Computed values

CdHfN2 [P3m1] by DFT-LDA (remark: doubtful) -> mean electronic relative permittivity 9.110, long-wavelength refractive index (mean over directions) 3.018